Calculated properties

At the RPBE//r²SCAN+rVV10 level, the etch step *PH2 + *PH → *P + PH3(g) (PH3 forming from PH2 and a neighbouring PH; once the site has reacted with 3 HCl) on bare (110)-oriented GaP substrate (lateral cell size: 1.25 nm²) (remark: not checked against measurements; a better way to the gas may need less; the product's form varies between like surfaces) shows a desorption energy of the gaseous product of 0.03 eV.

At the HSE06-D3(BJ)//r²SCAN+rVV10 with a CCSD(T) cluster correction level, the etch step (*NH)Si(CH3)3 + H2O(g) → *NH2 + Si(CH3)3(OH)(g) (H2O breaking the last Si-N back bond) on low-cristobalite SiO2(101) carrying 4.9 single silanol (≡Si–OH) sites per nm² (lateral cell size: 1.63 nm²) (remark: not checked against measurements; a better way to the gas may need less) shows a desorption energy of the gaseous product of 0.67 eV.

According to rev-vdW-DF2//r²SCAN+rVV10, the ligand transfer Cl* + SiI(CH3)3 → I* + SiCl(CH3)3, which hands I to a top Mg atom (originally bonded to 5 Cl) on MgCl2(10-14) (1.56 nm² cell) (remark: not checked against measurements; includes a rearrangement after desorption) has a desorption energy of the gaseous product of -0.02 eV.

At the RPBE//r²SCAN+rVV10 level, the etch step *NH2 + *NH → *N + NH3(g) (NH3 forming from NH2 and a neighbouring NH; once the site has reacted with 3 HCl) on ZrN (100) surface, no adsorbates (in-plane supercell area: 1.36 nm2) (remark: not checked against measurements; its electronic state is in doubt) shows a desorption energy of the gaseous product of 0.78 eV.

At the rev-vdW-DF2//r²SCAN+rVV10 level, the reaction O-H* + Mn(EtCp)2 → O-Mn(EtCp)* + EtCpH (first ligand exchange) on hydroxylated monoclinic HfO2(-111), with 2.3 terminal OH and 2.3 bridging OH per nm² (1.31 nm² cell) (remark: not checked against measurements) shows a desorption energy of the gaseous product of 0.36 eV.

At the RPBE//r²SCAN+rVV10 level, the etch step (*N)2(*NH)SiCl + HF(g) + H2O(g) → (*N)2SiClF···*NH2 + H2O(g) (HF adding across the Si-N back bond (to *NH), with H2O as the proton's relay) on β-Si3N4(0001) with 6.0 × 10¹⁴ NH2/cm² and 6.0 × 10¹⁴ NH/cm² (lateral cell size: 1.50 nm²) (remark: not checked against measurements; includes a rearrangement after desorption; other bonds change too) shows a desorption energy of the gaseous product of -1.62 eV.

According to RPBE//r²SCAN+rVV10, the etch step *OH + *OH → *O + H2O(g) (H2O forming from OH and a neighbouring OH; once the site has reacted with 2 HCl) on bare IrO2(110) (1.20 nm² cell) (remark: not checked against measurements; a better way to the gas may need less; a structure isn't fully relaxed; its electronic state is in doubt) has a desorption energy of the gaseous product of 1.23 eV.

According to RPBE//r²SCAN+rVV10, the ligand transfer F* + B(CH3)3 → CH3* + BF(CH3)2, which hands CH3 to a top Al atom (originally bonded to 4 F and 2 O) on amorphous-state AlOF (in-plane supercell area: 1.39 nm2) (remark: not checked against measurements; includes a rearrangement after desorption; one site of one small amorphous model; the starting site has a lower form) has a desorption energy of the gaseous product of -1.07 eV.

At the RPBE//r²SCAN+rVV10 level, the etch step *Al + *OH + HI(g) → *Al-I + H2O(g) (HI turning OH into H2O) on OH-covered amorphous Al2O3 (7.2 nm⁻²) (in-plane supercell area: 1.11 nm2) (remark: not checked against measurements; a better way to the gas may need less; one patch of a glass that a learned potential made; other bonds change too; the surface is metastable, as it has a lower form) shows a desorption energy of the gaseous product of 0.07 eV.

According to HSE06-D3(BJ)//r²SCAN+rVV10 with a ωB97M-V cluster correction, the etch step (*Si)(*SiH)2Si• + Br2(g) → (*Si)(*SiH)2SiBr + Br(g) (the dangling bond taking Br from Br2) on slab of Si(110) whose top-layer atoms are each capped with one H (lateral cell size: 1.25 nm²) (remark: not checked against measurements) has a desorption energy of the gaseous product of 0.32 eV.

At the ωB97M-V//r²SCAN+rVV10 level, the reaction NH3(g) + CH3* → NH2* + CH4(g) (exchange with a surface group; the molecule's H atom bonds to the surface group's C atom, and the rest of the molecule stays on the surface) at a surface Ga atom on otherwise H-covered GaN(0001), strained by −3.0% in its plane (H on three top atoms in four, a neighbouring Ga bears H, 0.99 nm² cell) (remark: not checked against measurements; includes a rearrangement after desorption) shows a desorption energy of the gaseous product of -0.18 eV.

At the HSE06-D3(BJ)//r²SCAN+rVV10 level, the etch step (*NH)(*O)SiF2 + HF(g) + NH3(g) → (*NH)SiF3 + *OH + NH3(g) (HF breaking the Si-O back bond, with NH3 as the proton's relay; once the site has reacted with 1 HF) on amorphous Si2N2O with 1.7 NH2, 3.4 OH and 3.4 NH per nm² (at the Si that starts bonded to F at 1.58, F at 1.60, O at 1.62 and N at 1.68 Å, whose 1.62 Å bond breaks, 1.18 nm² cell) (remark: not checked against measurements; a better way to the gas may need less; its edge-sharing tetrahedra may be unusually reactive; one patch of a glass that a learned potential made; one site of one small amorphous model; the surface is metastable, as it has a lower form) shows a desorption energy of the gaseous product of 0.22 eV.

According to ωB97M-V//r²SCAN+rVV10, the ligand transfer F* + SiBr(CH3)3 → Br* + SiF(CH3)3, which hands Br to a top La atom (originally bonded to 9 F) on (0001) LaF3 (in-plane supercell area: 1.33 nm2) (remark: not checked against measurements; includes a rearrangement after desorption) has a desorption energy of the gaseous product of -0.31 eV.

At the RPBE//r²SCAN+rVV10 level, the etch step *TaBr + *Br → TaBr2(g) (the Ta is an adatom, and takes Br from the terrace) on Ta(110) at a terrace loading of 0.8 Br/nm² (in-plane supercell area: 1.23 nm2) (remark: not checked against measurements; the open-shell product is less sure) shows a desorption energy of the gaseous product of 4.42 eV.

At the r²SCAN+rVV10 level, the etch step *Ru + *OH + HBr(g) → *Ru-Br + H2O(g) (HBr turning OH into H2O; once the site has reacted with 1 HBr) on RuO2 (110) surface, no adsorbates (in-plane supercell area: 1.18 nm2) (remark: not checked against measurements; a better way to the gas may need less; r2SCAN+rVV10's magnetism here may be an artefact) shows a desorption energy of the gaseous product of 2.42 eV.

According to RPBE//r²SCAN+rVV10, the etch step (*Ge)SiCl3 + Cl(g) → *Ge• + SiCl4(g) (Cl• breaking the last Si-Ge back bond, from the Si side) on Ge(111) whose top-layer Ge atoms each carry one H (in-plane supercell area: 1.25 nm2) (remark: not checked against measurements; its electronic state is in doubt) has a desorption energy of the gaseous product of -0.16 eV.